CsK2MnBr5 [I4/mcm] by r²SCAN+U+rVV10 => net moment 0.00 μB per atom
NiTl2Cl5 [P4/mmm] by r²SCAN+U+rVV10 => energy above hull 153 meV/atom, density 4.99 g/cm³, formation energy with spin-orbit coupling -0.863 eV/atom
BaCl2·H2O [Pnma] by r2SCAN => electron density of states mass 0.45 m_e, effective density of conduction states at 300 K 7.6e+18 per cm³, distance to the next conduction band 0.07 eV, hole mass 2.5 m_e, hole density of states mass 2.5 m_e, effective density of valence states at 300 K 9.9e+19 per cm³
GaMg2SrGe [I4mm] by r2SCAN => permittivity at 633 nm (ε1) -1.6, permittivity at 633 nm (ε2) 21
Pd12PtSn3 [P4/mmm] by r2SCAN => nearest neighbours (Pd–Sn) 2.78 Å, nearest neighbours (Pd–Pd) 2.79 Å, nearest neighbours (Pd–Pt) 2.79 Å
VTaBa2O6 [I4/mmm] by HSE06 => sizes of the largest moments within atomic spheres (V) 1.53 μB
SrCrN3 [P21/m] by r2SCAN => site moments (Cr) 1.09 μB
In2CeKBr6 [R3] by r²SCAN+U => energy of formation -1.58 eV per atom
SnScTe3 [P2_1/m] by r²SCAN+rVV10 => electrons per atom (filled shells, Sc 3d) 1.7, band centre from the Fermi level (filled shells, Sc 3d) -2.01 eV, electrons per atom (filled shells, Sn 5s) 1.7, band centre from the Fermi level (filled shells, Sn 5s) -6.46 eV, electrons per atom (filled shells, Sn 5p) 2.1, electrons per atom (filled shells, Te 5s) 1.8
In5ZnZr6 [Cmmm] by r2SCAN => plasma frequency 4.40 eV, rms Fermi velocity 4.93 ×10⁵ m/s, resistivity times mean free path 13.2 ×10⁻¹⁶ Ω m², lowest plasma frequency 3.24 eV, highest plasma frequency 4.91 eV, resistivity times mean free path along best axis 11.0 ×10⁻¹⁶ Ω m²
ZnCuNiBa [R3m] by r2SCAN => mean Bader basin volume (Ba) 29.7 Å³, mean Bader basin volume (Ni) 18.7 Å³, mean Bader basin volume (Cu) 18.4 Å³, mean Bader basin volume (Zn) 18.7 Å³
IrNi2W [I-4m2] by r2SCAN => electrons per atom (filled shells, W 5d) 4.9, band centre from the Fermi level (filled shells, W 5d) -3.71 eV, electrons per atom (filled shells, Ni 3d) 8.8, band centre from the Fermi level (filled shells, Ni 3d) -2.18 eV, electrons per atom (filled shells, Ir 5d) 7.9, band centre from the Fermi level (filled shells, Ir 5d) -3.89 eV
Ni5Ba2Ge4 [C2/m] by r2SCAN => elastic constant (C11) 145 GPa, elastic constant (C12) 6.9 GPa, elastic constant (C13) 53.6 GPa, elastic constant (C22) 136 GPa, elastic constant (C23) 61.9 GPa, elastic constant (C33) 102 GPa
CoCeRbO4 [P2_1/m] by r²SCAN+U => distance to the next valence band of its spin 0.00 eV
Mn5V4Sc [P4/mmm] by r2SCAN => volume 14.6 Å³ per atom
V3Mn2Al2 [R-3m] by r2SCAN => largest spin moment within a sphere 2.79 μB
Ti2NbRh2Al5 [P4/mbm] by r2SCAN => colour CIELAB (L*) 79, colour CIELAB (a*) 1, colour CIELAB (b*) 6, colour CIELAB (C*) 6
Gd2NBr3 [P-1] by r²SCAN+rVV10 => hole mass (along [101]) 1.0 m_e, hole mass (at 7° from the normal to the ac plane) 24 m_e
GaMg [C2/m] by r2SCAN => mean Bader charge (Mg) 1.51 e, mean Bader charge (Ga) -1.51 e
Ni3MgLa2P4 [P-4m2] by r2SCAN => mean Bader basin volume (La) 20.1 Å³, mean Bader basin volume (Mg) 5.5 Å³, mean Bader basin volume (Ni) 13.0 Å³, mean Bader basin volume (P) 20.2 Å³
Fe4MgY [F-43m] by r²SCAN + SOC => orbital moments (spins along a, Y) -0.004 μB, orbital moments (spins along a, Fe) 0.041 μB
InPtBa2 [Cm] by r²SCAN+rVV10 => states at the Fermi level 0.85 per eV per atom
La2Ge [P-62m] by r2SCAN => net moment 0.65 μB per atom
Ni2CuAgF8 [Cmmm] by r²SCAN+U => nearest neighbours (Cu–F) 1.92 Å, nearest neighbours (Ni–F) 1.98 Å, nearest neighbours (Ag–F) 2.17 Å